We ran r2SCAN on Ca substituting for Ba (17-fold site) in Ba3Ag8Ga3 (P-1) (1 in 6) and found that its lattice constant a is 4.755 Å, its lattice constant b is 8.798 Å, its lattice constant c is 8.824 Å, its mean distance from the doped site to its 17 nearest neighbours is 3.419 Å and its change in volume per atom is -3.057 %. We ran PBEsol on NiCoV2Si2 (P-4m2, tetragonal) and found that its lattice constant a is 3.808 Å and its lattice constant c is 5.388 Å.